Computed values

formula	space group	system	theory	remark	surface energy [J m-2]
(112̄0) GdNaSe₂ surface	R3̄m	d_slab = 4.1 Å	HSEsol	doubtful: it includes the strain energy of another functional's geometry	0.64